Calculated properties

perovskite SrTiO$_{3}$ with 1 Sc and 1 Ta both substituting for Ti per 4 formula units, most stable configuration found, fully relaxed, P1 symmetry, pseudocubic a ≤ b ≤ c / PBEsol on r2SCAN+rVV10 geometries (remark: not checked against measurements; its symmetry isn't settled) / site-averaged aa component of the Sc Born effective charge tensor: 4.75 e / mean Sc BEC along b: 4.75 e / Born effective charge along c averaged over all Sc ions: 5.25 e / site-averaged aa component of the Ta Born effective charge tensor: 6.92 e / mean Ta BEC along b: 6.92 e / Born effective charge along c averaged over all Ta ions: 7.84 e
anatase TiO$_{2}$ supercell of 8 formula units with 2 Sc and 2 Sb substituting for Ti, most stable arrangement identified, P2221 cell fully relaxed at 0 GPa, ideal anatase axis convention with a ≤ b / PBEsol on r2SCAN+rVV10 geometries (remark: not checked against measurements) / site-averaged aa component of the Sc Born effective charge tensor: 4.34 e / mean Sc BEC along b: 4.34 e / Born effective charge along c averaged over all Sc ions: 3.94 e / site-averaged aa component of the Ti Born effective charge tensor: 5.41 e / mean Ti BEC along b: 5.41 e / Born effective charge along c averaged over all Ti ions: 5.33 e
rutile TiO2 with 1 Sc for Ti and 1 V for Ti in 8 formula units, lowest arrangement found, stress-free, space group P1, the ideal rutile cell's axes a ≤ b / PBEsol on r2SCAN+rVV10 geometries (remark: not checked against measurements) / site-averaged aa component of the Sc Born effective charge tensor: 4.02 e / mean Sc BEC along b: 4.28 e / Born effective charge along c averaged over all Sc ions: 5.52 e / site-averaged aa component of the O Born effective charge tensor: -2.75 e / mean O BEC along b: -2.73 e / Born effective charge along c averaged over all O ions: -3.43 e
perovskite SrTiO$_{3}$ with 1 Sc substituting for Ti and 1 H interstitial per 4 formula units, most stable configuration found, fully relaxed, P1 symmetry, pseudocubic a ≤ b ≤ c / PBEsol on r2SCAN+rVV10 geometries (remark: not checked against measurements) / site-averaged aa component of the Sc Born effective charge tensor: 5.14 e / mean Sc BEC along b: 3.90 e / Born effective charge along c averaged over all Sc ions: 5.16 e / site-averaged aa component of the O Born effective charge tensor: -3.05 e / mean O BEC along b: -2.73 e / Born effective charge along c averaged over all O ions: -2.76 e